Simulation summary

Compound  Symmetry  Method  Result
Rh2TiGe  No. 139  DFT-r2SCAN  Bader partial charge averaged over Rh sites -0.75 e; Bader partial charge averaged over Ti sites 1.49 e; Bader partial charge averaged over Ge sites 0.00 e
CsCuZn2Cl6  C2/c  r2SCAN+rVV10  Bader partial charge averaged over Cs sites 0.89 e; Bader partial charge averaged over Cu sites 0.64 e; Bader partial charge averaged over Zn sites 1.17 e; Bader partial charge averaged over Cl sites -0.64 e
CaLa2GeN  P4/mmm  DFT-r2SCAN  Bader partial charge averaged over Ca sites 1.32 e; Bader partial charge averaged over La sites 1.37 e; Bader partial charge averaged over Ge sites -2.17 e; Bader partial charge averaged over N sites -1.90 e
NaSr3OsO6  No. 167  DFT-r2SCAN  Bader partial charge averaged over Na sites 0.86 e; Bader partial charge averaged over Sr sites 1.59 e; Bader partial charge averaged over Os sites 2.21 e; Bader partial charge averaged over O sites -1.31 e
InSn4  No. 65  DFT-r2SCAN  Bader partial charge averaged over In sites 0.06 e; Bader partial charge averaged over Sn sites -0.02 e
CaRh6Bi4  No. 187  DFT-r2SCAN  Bader partial charge averaged over Ca sites 1.41 e; Bader partial charge averaged over Rh sites -0.42 e; Bader partial charge averaged over Bi sites 0.28 e
Mg4Pt5Sn6  R3m  DFT-r2SCAN  Bader partial charge averaged over Mg sites 1.60 e; Bader partial charge averaged over Pt sites -1.86 e; Bader partial charge averaged over Sn sites 0.48 e
K4ZnW3O12  No. 2  DFT-r2SCAN  Bader partial charge averaged over K sites 0.88 e; Bader partial charge averaged over Zn sites 1.42 e; Bader partial charge averaged over W sites 2.93 e; Bader partial charge averaged over O sites -1.14 e
SrFeNpO5  No. 15  r2SCAN+U  Bader partial charge averaged over Sr sites 1.66 e; Bader partial charge averaged over Fe sites 1.45 e; Bader partial charge averaged over Np sites 2.83 e; Bader partial charge averaged over O sites -1.19 e
C22H24N4O10  No. 2  r2SCAN+rVV10  Bader partial charge averaged over C sites 0.53 e; Bader partial charge averaged over H sites 0.18 e; Bader partial charge averaged over O sites -1.24 e; Bader partial charge averaged over N sites -0.90 e
La2Zn  C2/m  DFT-r2SCAN  Bader partial charge averaged over La sites 0.57 e; Bader partial charge averaged over Zn sites -1.14 e
Ba2CaMg2  No. 11  DFT-r2SCAN  Bader partial charge averaged over Ba sites 0.74 e; Bader partial charge averaged over Ca sites 0.98 e; Bader partial charge averaged over Mg sites -1.23 e
LiNdTi2O6  Pmc21  DFT-r2SCAN  Bader partial charge averaged over Li sites 0.91 e; Bader partial charge averaged over Nd sites 2.21 e; Bader partial charge averaged over Ti sites 2.32 e; Bader partial charge averaged over O sites -1.29 e
WFe2Pt  I-4m2  DFT-r2SCAN  Bader partial charge averaged over W sites 0.73 e; Bader partial charge averaged over Fe sites 0.26 e; Bader partial charge averaged over Pt sites -1.26 e
TiMoB2  No. 38  DFT-r2SCAN  Bader partial charge averaged over Ti sites 1.46 e; Bader partial charge averaged over Mo sites 0.47 e; Bader partial charge averaged over B sites -0.96 e
NbCoNiPt  No. 47  DFT-r2SCAN  Bader partial charge averaged over Nb sites 1.40 e; Bader partial charge averaged over Co sites -0.08 e; Bader partial charge averaged over Ni sites -0.20 e; Bader partial charge averaged over Pt sites -1.12 e
octalithium stannate (Li8SnO6)  No. 148  DFT-r2SCAN  Bader partial charge averaged over Li sites 0.88 e; Bader partial charge averaged over Sn sites 2.47 e; Bader partial charge averaged over O sites -1.58 e
Sc2HfAuN  No. 123  DFT-r2SCAN  Bader partial charge averaged over Sc sites 1.59 e; Bader partial charge averaged over Hf sites 1.63 e; Bader partial charge averaged over Au sites -2.78 e; Bader partial charge averaged over N sites -2.04 e
Y4PdSn8  No. 25  DFT-r2SCAN  Bader partial charge averaged over Y sites 1.59 e; Bader partial charge averaged over Pd sites -1.11 e; Bader partial charge averaged over Sn sites -0.66 e
Ba3O(CO4)  I4/mcm  DFT-r2SCAN  Bader partial charge averaged over Ba sites 1.55 e; Bader partial charge averaged over C sites 2.03 e; Bader partial charge averaged over O sites -1.34 e
La6Bi5Se  No. 12  r2SCAN+rVV10  Bader partial charge averaged over La sites 1.56 e; Bader partial charge averaged over Bi sites -1.58 e; Bader partial charge averaged over Se sites -1.43 e
holmium tantalate (HoTaO4)  No. 15  DFT-r2SCAN  Bader partial charge averaged over Ho sites 2.27 e; Bader partial charge averaged over Ta sites 2.95 e; Bader partial charge averaged over O sites -1.31 e
Nb3Mo4  No. 148  DFT-r2SCAN  Bader partial charge averaged over Nb sites 0.59 e; Bader partial charge averaged over Mo sites -0.45 e
CuAm3GeS7  P63  DFT-r2SCAN  Bader partial charge averaged over Cu sites 0.44 e; Bader partial charge averaged over Am sites 1.76 e; Bader partial charge averaged over Ge sites 1.43 e; Bader partial charge averaged over S sites -1.02 e